Relaxed structures from a DFT study of these cases:
- an O vacancy with added H near the interface of monoclinic HfO2(001) on amorphous SiO2
- an O vacancy near the interface of monoclinic HfO2(001) on amorphous SiO2

They can include metastable forms and reference structures, such as a clean host or a free molecule. Learned potentials proposed many of the starting structures, and made any amorphous part.

A periodic cell (HHf50O177Si39, net moment 1 μB), relaxed in HSE06:
267
Lattice="11.4649 0 0 0.1224 11.5557 0 0 0 26.6217" pbc="T T T"
O 0.561 4.08 0.028
O 10.549 1.809 0.095
O 2.892 8.637 0.071
O 7.952 8.882 0.117
O 3.451 11.341 0.114
O 1.189 6.744 0.198
O 6.151 4.168 0.317
O 0.609 9.325 0.503
O 7.442 0.327 0.615
O 9.655 5.301 0.556
O 5.475 7.067 0.729
Hf 5.667 11.461 0.715
H 2.804 2.547 0.893
Hf 3.576 6.789 0.928
Hf 10.015 9.032 0.981
Hf 0.857 2.219 1.202
Hf 7.761 4.51 1.247
Hf 9.131 0.816 1.394
Hf 4.753 3.235 1.448
Hf 0.156 5.588 1.583
Hf 2.431 10.097 1.565
Hf 6.838 8.02 1.677
O 1.25 0.334 1.789
O 8.337 2.713 1.814
O 3.664 4.951 1.813
O 5.879 9.76 1.899
O 10.652 7.366 2.005
O 5.499 1.47 2.39
O 10.148 10.716 2.389
O 0.947 3.785 2.532
O 7.759 6.191 2.46
O 3.304 8.375 2.566
O 10.865 1.766 2.718
O 8.641 8.687 2.722
O 6.339 4.041 2.84
O 1.683 6.291 2.828
O 3.887 10.986 2.775
O 10.359 5.132 3.235
O 8.168 0.576 3.28
O 3.617 2.899 3.31
O 1.263 9.754 3.273
O 5.902 7.599 3.487
Hf 0.234 0.025 3.651
Hf 7.173 2.307 3.701
Hf 2.639 4.647 3.713
Hf 9.519 6.982 3.708
Hf 4.859 9.367 3.749
Hf 3.995 1.07 4.053
Hf 10.89 3.365 4.147
Hf 1.786 7.947 4.134
Hf 8.687 10.319 4.1
Hf 6.336 5.713 4.185
O 1.959 0.808 4.415
O 8.885 3.051 4.51
O 4.345 5.419 4.5
O 6.677 10.043 4.467
O 11.245 7.575 4.571
O 10.565 10.573 5.043
O 5.89 1.333 5.051
O 1.327 3.65 5.108
O 8.238 5.949 5.118
O 3.661 8.269 5.161
O 11.173 1.48 5.332
O 6.631 3.794 5.394
O 2.086 6.091 5.42
O 8.975 8.402 5.377
O 4.399 10.737 5.351
O 3.619 2.035 5.936
O 1.382 8.983 5.924
O 8.301 11.317 5.924
O 10.522 4.396 5.956
O 5.979 6.616 6.057
Hf 1.613 1.751 6.291
Hf 8.509 4.07 6.347
Hf 10.873 8.633 6.347
Hf 6.304 10.976 6.301
Hf 3.951 6.373 6.384
Hf 9.924 0.434 6.712
Hf 5.341 2.768 6.729
Hf 3.124 9.669 6.749
Hf 0.79 5.077 6.794
Hf 7.723 7.365 6.796
O 2.147 11.453 7.044
O 8.989 2.249 7.138
O 4.384 4.547 7.149
O 6.74 9.142 7.114
O 11.332 6.868 7.242
O 10.894 10.292 7.644
O 6.227 1.061 7.668
O 1.669 3.366 7.72
O 8.589 5.669 7.769
O 4.018 7.974 7.772
O 4.803 10.532 7.935
O 0.12 1.302 7.952
O 7.042 3.636 7.998
O 2.467 5.929 8.046
O 9.374 8.204 8.043
O 8.841 0.09 8.519
O 2.025 9.312 8.513
O 4.308 2.45 8.555
O 11.171 4.716 8.621
O 6.684 7.047 8.684
Hf 7.926 1.881 8.906
Hf 5.684 8.817 8.945
Hf 1.102 11.122 8.879
Hf 3.338 4.219 8.981
Hf 10.246 6.519 9.074
Hf 4.717 0.608 9.291
Hf 0.175 2.904 9.38
Hf 7.115 5.217 9.438
Hf 9.39 9.845 9.363
Hf 2.502 7.564 9.461
O 2.72 0.273 9.667
O 7.406 9.543 9.741
O 9.653 2.444 9.874
O 5.109 4.908 9.868
O 0.541 7.109 9.931
O 11.267 10.144 10.204
O 6.601 0.852 10.26
O 2.034 3.19 10.314
O 8.976 5.376 10.39
O 4.438 7.748 10.396
O 7.349 3.299 10.536
O 5.151 10.238 10.518
O 0.48 1 10.555
O 2.846 5.609 10.645
O 9.707 7.911 10.746
O 4.331 1.624 11.078
O 2.119 8.835 11.116
O 8.983 10.959 11.144
O 11.265 3.879 11.259
Hf 2.334 1.219 11.532
O 6.729 6.13 11.523
Hf 9.227 3.631 11.587
Hf 4.723 5.932 11.632
Hf 7.074 10.466 11.612
Hf 0.123 8.247 11.723
Hf 6.141 2.207 11.799
Hf 10.77 11.537 11.837
Hf 3.863 9.471 11.902
Hf 1.563 4.6 12.043
O 3.024 11.143 12.344
Hf 8.416 7.039 12.406
O 7.535 8.77 12.392
O 5.021 3.866 12.492
O 1.469 6.87 12.583
O 11.028 9.839 12.712
O 9.646 1.653 12.8
O 7.213 0.677 12.883
O 2.554 2.899 12.857
O 7.626 3.075 13.046
O 4.011 7.713 13.004
O 9.351 4.954 13.08
O 5.457 10.517 13.093
O 0.697 0.654 13.167
O 10.488 7.075 13.208
O 3.297 5.394 13.279
Si 4.01 3.122 13.549
O 4.791 1.613 13.608
Si 8.259 1.708 13.648
Si 2.725 6.885 13.597
O 0.474 4.781 13.664
Si 10.583 5.575 13.949
Si 5.035 0.064 14.24
O 1.606 9.822 14.281
O 8.053 6.92 14.381
Si 0.826 11.279 14.479
O 3.92 3.539 15.062
O 2.311 7.407 15.073
O 10.785 11.009 15.066
O 3.921 11.085 15.087
O 8.207 1.679 15.271
O 6.145 0.249 15.386
O 10.373 5.335 15.542
Si 1.624 8.799 15.549
O 8.972 9.089 15.549
O 1.502 0.398 15.738
Si 8.225 7.652 15.787
O 11.546 8.646 15.984
Si 10.353 9.759 16.013
Si 6.9 1.382 16.235
Si 2.899 11.129 16.319
O 6.013 2.736 16.444
Si 4.623 3.582 16.5
O 6.78 7.861 16.459
O 2.474 9.595 16.686
O 4.795 5.15 16.822
O 9.043 6.884 16.987
Si 10.243 5.813 17.078
O 3.541 2.958 17.51
O 0.173 6.489 17.54
O 10.201 10.304 17.507
O 3.398 0.32 17.596
O 7.212 0.765 17.693
O 4.58 7.689 17.7
Si 6.087 8.302 17.831
O 6.304 9.89 17.929
Si 4.207 6.13 17.975
O 2.629 5.956 18.165
O 9.978 4.68 18.251
Si 3.073 1.701 18.385
O 1.495 1.742 18.692
Si 7.028 11.092 18.732
Si 1.191 6.328 18.773
Si 10.049 10.584 19.072
O 6.661 7.671 19.225
O 4.974 5.65 19.31
O 10.743 0.37 19.416
O 8.461 10.703 19.394
O 1.295 7.7 19.596
O 3.962 1.751 19.716
Si 10.672 4.374 19.718
O 0.616 5.175 19.747
Si 0.37 1.474 19.829
O 10.723 9.381 19.926
O 5.961 11.443 19.885
O 10.989 2.824 19.996
Si 6.138 6.423 20.108
O 7.365 5.435 20.396
O 1.796 10.099 20.408
Si 0.704 8.894 20.473
Si 4.803 0.802 20.707
O 9.762 4.827 20.982
O 1.174 0.987 21.171
O 5.458 6.831 21.531
Si 2.175 11.213 21.526
O 3.777 11.511 21.517
O 5.775 1.711 21.604
Si 8.302 4.982 21.631
O 5.22 4.206 22.041
O 0.544 8.444 22.027
O 7.717 3.567 22.233
Si 6.205 2.993 22.467
Si 5.021 5.708 22.613
O 8.267 6.158 22.773
O 1.673 10.586 22.959
O 3.521 5.816 23.126
Si 0.725 9.298 23.385
O 5.961 5.854 23.921
O 10.757 9.769 23.935
O 5.977 2.501 23.999
Si 7.359 6.615 24.057
O 10.213 0.665 24.317
O 1.585 4.818 24.295
O 7.105 8.188 24.288
O 3.623 1.154 24.435
O 11.228 2.981 24.4
Si 3.132 5.125 24.545
O 8.283 10.434 24.492
O 1.337 8.402 24.582
O 10.608 5.464 24.766
Si 9.82 10.753 24.791
Si 4.664 2.325 24.924
O 3.858 3.71 24.881
Si 0.28 4.367 25.053
Si 11.141 1.608 25.198
Si 2.62 0.236 25.33
Si 7.272 9.453 25.31
O 8.094 6.059 25.4
O 1.226 1.182 25.671
O 3.47 6.092 25.741
O 5.949 10.248 25.734
Si 9.656 6.219 25.814
O 10.142 7.718 26.023
Si 1.387 8.223 26.185
O 5.043 1.86 26.438
O 9.979 10.759 26.408

A periodic cell (HHf50O177Si39, net moment 1 μB), relaxed in HSE06:
267
Lattice="11.4649 0 0 0.1224 11.5557 0 0 0 26.6217" pbc="T T T"
O 3.351 11.283 0.005
O 10.672 1.694 0.064
O 0.569 4.076 0.082
O 2.85 8.637 0.08
O 7.928 8.823 0.096
O 1.167 6.738 0.196
O 6.197 4.151 0.304
O 0.569 9.319 0.505
O 7.415 0.336 0.615
O 9.665 5.294 0.568
Hf 5.653 11.447 0.71
O 5.437 7.042 0.791
Hf 9.989 9.02 0.941
Hf 3.524 6.801 0.959
Hf 0.855 2.277 1.288
Hf 7.795 4.512 1.252
Hf 9.145 0.808 1.355
Hf 4.811 3.268 1.468
Hf 2.406 10.111 1.537
Hf 0.143 5.609 1.6
Hf 6.827 8.005 1.682
O 1.247 0.349 1.769
O 8.368 2.71 1.791
O 3.638 4.924 1.779
O 5.892 9.762 1.893
O 10.635 7.375 2
O 5.517 1.487 2.394
O 10.149 10.717 2.351
O 7.76 6.195 2.469
O 0.926 3.847 2.598
O 3.31 8.407 2.563
O 10.845 1.779 2.744
O 8.631 8.698 2.711
O 3.905 11.016 2.712
O 6.357 4.045 2.837
O 1.722 6.327 2.8
O 8.183 0.582 3.258
O 3.62 2.916 3.308
O 10.339 5.152 3.252
O 1.266 9.771 3.266
O 5.915 7.62 3.511
Hf 0.231 0.036 3.64
Hf 7.184 2.297 3.695
Hf 2.636 4.661 3.716
Hf 9.513 7.002 3.711
Hf 4.859 9.385 3.732
Hf 3.996 1.081 4.034
Hf 1.792 7.97 4.13
Hf 8.687 10.328 4.082
Hf 10.882 3.384 4.171
Hf 6.343 5.725 4.193
O 1.958 0.826 4.396
O 8.88 3.062 4.515
O 4.348 5.439 4.482
O 6.677 10.067 4.455
O 11.25 7.591 4.56
O 5.895 1.342 5.043
O 10.562 10.587 5.025
O 1.334 3.663 5.128
O 8.24 5.964 5.128
O 3.664 8.283 5.156
O 11.179 1.492 5.338
O 4.393 10.754 5.326
O 6.627 3.809 5.393
O 2.086 6.103 5.409
O 8.977 8.415 5.372
O 3.623 2.038 5.926
O 1.383 8.997 5.919
O 8.302 11.332 5.912
O 10.519 4.405 5.971
O 5.98 6.619 6.063
Hf 1.617 1.762 6.288
Hf 10.876 8.641 6.34
Hf 6.306 10.989 6.289
Hf 8.501 4.081 6.353
Hf 3.951 6.385 6.377
Hf 9.924 0.444 6.705
Hf 5.34 2.777 6.722
Hf 3.128 9.681 6.743
Hf 0.796 5.086 6.799
Hf 7.726 7.377 6.798
O 2.149 11.462 7.035
O 8.988 2.258 7.135
O 4.377 4.554 7.137
O 6.74 9.153 7.104
O 11.333 6.879 7.236
O 10.895 10.302 7.633
O 6.228 1.071 7.66
O 1.672 3.372 7.725
O 8.59 5.678 7.775
O 4.02 7.982 7.765
O 4.803 10.543 7.922
O 0.122 1.31 7.95
O 7.042 3.646 7.997
O 2.468 5.939 8.04
O 9.375 8.213 8.038
O 8.841 0.099 8.512
O 4.311 2.46 8.549
O 2.029 9.322 8.506
O 11.178 4.727 8.624
O 6.687 7.059 8.684
Hf 7.928 1.89 8.903
Hf 5.685 8.827 8.938
Hf 1.104 11.132 8.872
Hf 3.34 4.227 8.977
Hf 10.247 6.529 9.073
Hf 4.72 0.617 9.284
Hf 0.178 2.91 9.38
Hf 7.118 5.227 9.44
Hf 9.392 9.855 9.357
Hf 2.505 7.574 9.456
O 2.722 0.282 9.659
O 7.408 9.551 9.735
O 9.655 2.452 9.87
O 5.112 4.917 9.862
O 0.544 7.118 9.925
O 11.269 10.155 10.194
O 6.604 0.859 10.254
O 2.039 3.198 10.313
O 8.98 5.385 10.394
O 4.441 7.757 10.39
O 7.351 3.307 10.533
O 5.152 10.246 10.509
O 0.483 1.009 10.552
O 2.849 5.617 10.639
O 9.711 7.916 10.742
O 4.334 1.631 11.071
O 2.122 8.84 11.111
O 8.985 10.965 11.138
O 11.268 3.883 11.258
Hf 2.338 1.225 11.528
O 6.732 6.136 11.521
Hf 9.231 3.637 11.587
Hf 4.725 5.938 11.628
Hf 7.077 10.47 11.606
Hf 0.127 8.249 11.72
Hf 6.144 2.212 11.795
Hf 10.774 11.543 11.833
Hf 3.867 9.476 11.896
Hf 1.567 4.604 12.04
O 3.027 11.147 12.335
Hf 8.421 7.043 12.406
O 7.541 8.775 12.388
O 5.024 3.872 12.487
O 1.474 6.873 12.578
O 11.031 9.842 12.702
O 9.649 1.658 12.796
O 7.216 0.681 12.876
O 2.557 2.902 12.854
O 7.629 3.078 13.042
O 4.014 7.716 12.998
O 9.358 4.955 13.084
O 5.459 10.521 13.085
O 0.701 0.654 13.164
O 10.493 7.077 13.205
O 3.302 5.397 13.274
Si 4.014 3.126 13.546
O 4.796 1.617 13.601
Si 8.261 1.711 13.644
Si 2.729 6.888 13.593
O 0.481 4.785 13.662
Si 10.59 5.577 13.952
Si 5.037 0.067 14.234
O 1.608 9.819 14.275
O 8.063 6.923 14.381
Si 0.827 11.275 14.473
O 3.924 3.539 15.06
O 2.314 7.405 15.069
O 10.783 11.002 15.051
O 3.918 11.093 15.076
O 8.208 1.681 15.266
O 6.147 0.247 15.378
O 10.39 5.339 15.546
Si 1.628 8.798 15.546
O 8.975 9.082 15.568
O 1.499 0.392 15.738
Si 8.231 7.643 15.795
O 11.552 8.646 15.984
Si 10.358 9.761 16.013
Si 6.902 1.379 16.231
Si 2.902 11.129 16.313
O 6.011 2.73 16.444
Si 4.622 3.577 16.501
O 6.782 7.839 16.462
O 2.485 9.592 16.678
O 4.793 5.144 16.824
O 9.043 6.867 16.994
Si 10.252 5.805 17.087
O 3.538 2.952 17.508
O 10.222 10.33 17.498
O 3.405 0.316 17.589
O 0.171 6.494 17.559
O 7.22 0.757 17.684
O 4.581 7.683 17.701
Si 6.09 8.292 17.831
O 6.316 9.88 17.915
Si 4.206 6.125 17.977
O 2.628 5.95 18.169
O 9.992 4.663 18.254
Si 3.084 1.692 18.389
O 1.51 1.723 18.714
Si 7.042 11.08 18.72
Si 1.194 6.324 18.788
Si 10.064 10.581 19.068
O 6.658 7.668 19.23
O 4.974 5.644 19.311
O 10.753 0.361 19.441
O 8.473 10.692 19.381
O 1.309 7.687 19.622
O 3.99 1.743 19.708
Si 10.682 4.357 19.725
O 0.62 5.166 19.757
Si 0.389 1.456 19.856
O 10.732 9.363 19.9
O 5.976 11.425 19.874
O 11.01 2.812 20.014
Si 6.141 6.414 20.108
O 7.369 5.426 20.391
O 1.8 10.094 20.409
Si 0.706 8.891 20.481
Si 4.822 0.784 20.698
O 9.76 4.804 20.985
O 1.191 0.966 21.197
O 5.466 6.805 21.539
Si 2.201 11.191 21.544
O 3.802 11.495 21.507
O 5.798 1.683 21.602
Si 8.3 4.97 21.63
O 5.179 4.169 22.013
O 0.51 8.462 22.034
O 7.696 3.565 22.236
Si 6.189 2.98 22.456
Si 5.008 5.671 22.599
O 8.267 6.143 22.777
O 1.752 10.533 22.967
O 3.515 5.825 23.121
Si 0.712 9.332 23.383
O 5.965 5.752 23.903
O 10.746 9.875 23.882
O 5.941 2.496 23.993
Si 7.338 6.553 24.061
O 9.918 0.745 24.319
O 7.01 8.108 24.308
O 11.445 2.845 24.448
O 1.59 4.855 24.356
O 8.209 10.332 24.434
O 3.496 1.291 24.466
Si 3.135 5.194 24.569
O 1.274 8.416 24.59
Si 9.715 10.763 24.737
O 10.571 5.309 24.776
Si 4.638 2.388 24.928
O 3.895 3.806 24.947
Si 11.119 1.436 25.126
Si 0.313 4.289 25.09
O 0.995 0.482 25.164
Si 7.216 9.385 25.302
O 8.095 6.011 25.399
Si 2.511 0.798 25.659
O 3.471 6.198 25.73
Si 9.664 6.164 25.792
O 5.923 10.214 25.756
O 10.149 7.668 25.986
Si 1.349 8.221 26.183
O 9.896 10.729 26.357
O 4.963 1.872 26.452
H 2.348 2.06 26.525

A periodic cell (HHf50O177Si39, charge -1), relaxed in HSE06:
267
Lattice="11.4649 0 0 0.1224 11.5557 0 0 0 26.6217" pbc="T T T"
O 3.329 11.339 0.048
O 10.698 1.665 0.057
O 0.548 4.083 0.066
O 2.849 8.649 0.062
O 7.922 8.819 0.08
O 1.159 6.747 0.195
O 6.168 4.179 0.317
O 0.566 9.32 0.506
O 7.415 0.328 0.612
O 9.66 5.291 0.56
Hf 5.629 11.469 0.655
O 5.444 7.069 0.754
Hf 9.99 9.02 0.924
Hf 3.535 6.824 0.951
H 2.886 2.629 1.104
Hf 0.946 2.262 1.192
Hf 7.775 4.518 1.243
Hf 9.153 0.817 1.332
Hf 4.77 3.267 1.468
Hf 2.422 10.143 1.509
Hf 0.15 5.599 1.583
Hf 6.819 8.029 1.67
O 1.237 0.337 1.799
O 8.352 2.71 1.774
O 3.67 4.978 1.82
O 5.868 9.776 1.877
O 10.626 7.369 1.987
O 10.144 10.72 2.34
O 5.5 1.493 2.397
O 7.757 6.21 2.457
O 0.969 3.85 2.577
O 3.315 8.414 2.55
O 10.85 1.786 2.715
O 8.629 8.705 2.7
O 6.371 4.059 2.842
O 1.704 6.346 2.8
O 3.888 11.021 2.75
O 10.345 5.145 3.237
O 8.185 0.588 3.251
O 1.267 9.777 3.272
O 3.692 2.967 3.4
O 5.911 7.628 3.499
Hf 0.23 0.049 3.617
Hf 7.18 2.301 3.672
Hf 2.637 4.679 3.71
Hf 9.511 6.999 3.686
Hf 4.851 9.397 3.719
Hf 4.002 1.092 4.039
Hf 10.896 3.369 4.123
Hf 1.785 7.988 4.105
Hf 8.688 10.336 4.06
Hf 6.339 5.733 4.174
O 1.958 0.853 4.394
O 6.676 10.073 4.447
O 8.882 3.067 4.496
O 4.35 5.475 4.489
O 11.243 7.597 4.549
O 5.901 1.344 5.048
O 10.556 10.582 5.019
O 1.331 3.658 5.123
O 8.238 5.963 5.116
O 3.657 8.29 5.149
O 11.17 1.492 5.327
O 4.396 10.755 5.335
O 6.625 3.812 5.39
O 2.08 6.099 5.406
O 8.969 8.412 5.363
O 1.379 8.991 5.922
O 8.301 11.334 5.904
O 3.626 2.012 5.962
O 10.521 4.403 5.951
O 5.982 6.627 6.062
Hf 1.615 1.765 6.272
Hf 8.509 4.081 6.323
Hf 10.871 8.645 6.319
Hf 6.307 10.993 6.275
Hf 3.95 6.391 6.361
Hf 9.923 0.443 6.683
Hf 5.344 2.78 6.71
Hf 3.125 9.683 6.728
Hf 0.788 5.084 6.774
Hf 7.727 7.378 6.779
O 2.132 11.456 7.025
O 8.986 2.258 7.125
O 4.371 4.556 7.129
O 6.741 9.156 7.101
O 11.322 6.876 7.224
O 10.891 10.305 7.627
O 6.23 1.074 7.659
O 1.671 3.378 7.721
O 8.589 5.681 7.763
O 4.019 7.99 7.761
O 0.119 1.315 7.942
O 4.802 10.547 7.919
O 7.043 3.649 7.989
O 2.464 5.946 8.033
O 9.373 8.216 8.032
O 8.838 0.1 8.504
O 2.029 9.325 8.505
O 4.324 2.471 8.559
O 11.17 4.726 8.615
O 6.686 7.06 8.681
Hf 7.926 1.891 8.884
Hf 5.684 8.829 8.921
Hf 1.099 11.132 8.855
Hf 3.335 4.229 8.96
Hf 10.245 6.528 9.053
Hf 4.721 0.619 9.269
Hf 9.389 9.86 9.339
Hf 0.176 2.912 9.363
Hf 7.117 5.226 9.417
Hf 2.502 7.575 9.437
O 2.719 0.288 9.646
O 7.408 9.55 9.729
O 5.111 4.925 9.85
O 9.653 2.451 9.864
O 0.54 7.123 9.911
O 6.603 0.856 10.246
O 11.263 10.151 10.185
O 2.035 3.195 10.306
O 8.973 5.384 10.385
O 4.435 7.756 10.385
O 0.479 1.007 10.543
O 7.346 3.306 10.522
O 5.151 10.243 10.501
O 2.843 5.613 10.628
O 9.707 7.909 10.74
O 4.332 1.621 11.069
O 2.115 8.84 11.105
O 8.981 10.965 11.13
O 11.264 3.886 11.249
Hf 2.336 1.222 11.511
O 6.728 6.138 11.52
Hf 9.226 3.638 11.569
Hf 4.723 5.94 11.609
Hf 7.074 10.466 11.593
Hf 0.122 8.248 11.704
Hf 6.143 2.209 11.779
Hf 10.769 11.541 11.817
Hf 3.86 9.473 11.881
Hf 1.565 4.6 12.023
O 3.019 11.144 12.328
Hf 8.42 7.041 12.389
O 7.544 8.775 12.385
O 5.02 3.866 12.473
O 1.468 6.869 12.562
O 11.028 9.842 12.693
O 9.645 1.653 12.79
O 2.552 2.898 12.844
O 7.21 0.678 12.868
O 7.625 3.077 13.032
O 4.005 7.722 12.994
O 9.358 4.95 13.074
O 5.453 10.514 13.075
O 0.69 0.647 13.159
O 10.491 7.075 13.203
O 3.3 5.397 13.258
Si 4.011 3.121 13.53
O 4.79 1.613 13.597
Si 8.255 1.708 13.631
Si 2.722 6.884 13.577
O 0.483 4.783 13.653
Si 10.59 5.573 13.94
Si 5.027 0.06 14.219
O 1.596 9.803 14.264
O 8.056 6.911 14.37
Si 0.811 11.258 14.458
O 3.925 3.544 15.041
O 10.769 10.986 15.044
O 2.301 7.389 15.057
O 3.908 11.085 15.061
O 8.196 1.676 15.255
O 6.137 0.234 15.367
O 10.386 5.327 15.536
Si 1.616 8.781 15.533
O 8.961 9.067 15.568
O 1.483 0.371 15.727
Si 8.219 7.624 15.786
O 11.541 8.632 15.977
Si 10.346 9.745 16.006
Si 6.892 1.366 16.218
Si 2.89 11.112 16.297
O 5.997 2.713 16.44
Si 4.609 3.563 16.489
O 6.77 7.811 16.456
O 2.479 9.574 16.662
O 4.781 5.127 16.827
O 9.033 6.848 16.984
Si 10.242 5.788 17.078
O 3.511 2.932 17.477
O 10.212 10.318 17.49
O 3.393 0.297 17.573
O 0.159 6.479 17.553
O 7.217 0.737 17.667
O 4.567 7.665 17.696
Si 6.08 8.268 17.825
O 6.315 9.855 17.901
Si 4.189 6.108 17.977
O 9.98 4.646 18.243
O 2.611 5.931 18.165
Si 3.066 1.675 18.368
O 1.493 1.704 18.691
Si 7.033 11.062 18.704
Si 1.177 6.311 18.787
Si 10.054 10.563 19.061
O 6.642 7.644 19.227
O 4.953 5.629 19.311
O 10.738 0.347 19.431
O 8.462 10.674 19.37
O 1.299 7.675 19.614
O 3.979 1.736 19.679
Si 10.661 4.339 19.72
Si 0.38 1.438 19.844
O 0.596 5.157 19.756
O 5.96 11.411 19.846
O 10.721 9.344 19.887
O 11.003 2.795 19.996
Si 6.122 6.394 20.113
O 7.348 5.402 20.387
O 1.786 10.087 20.377
Si 0.698 8.881 20.477
Si 4.812 0.778 20.673
O 9.73 4.769 20.975
O 1.188 0.952 21.176
O 5.447 6.792 21.537
Si 2.198 11.173 21.525
O 3.797 11.485 21.476
O 5.797 1.685 21.553
Si 8.273 4.946 21.634
O 5.149 4.162 22.003
O 0.499 8.45 22.024
O 7.659 3.553 22.25
Si 6.145 2.963 22.458
Si 4.989 5.659 22.605
O 8.255 6.131 22.762
O 1.765 10.492 22.925
O 3.501 5.823 23.13
Si 0.7 9.334 23.376
O 10.723 9.88 23.834
O 5.962 5.735 23.894
O 5.853 2.445 23.965
Si 7.333 6.54 24.056
O 9.87 0.754 24.326
O 1.588 4.814 24.345
O 7 8.094 24.297
O 11.4 2.825 24.429
O 8.2 10.314 24.41
O 3.371 1.342 24.566
Si 3.123 5.187 24.583
O 1.246 8.415 24.585
Si 9.703 10.765 24.716
O 10.574 5.304 24.761
Si 4.568 2.368 24.948
O 0.938 0.36 25.036
O 3.93 3.842 24.986
Si 11.138 1.389 25.105
Si 0.299 4.256 25.071
Si 7.21 9.377 25.287
O 8.097 5.996 25.384
O 3.438 6.218 25.725
O 5.916 10.208 25.732
Si 2.319 0.947 25.813
Si 9.668 6.154 25.783
O 10.139 7.662 25.973
Si 1.347 8.229 26.179
O 9.886 10.708 26.335
O 5.018 1.875 26.446
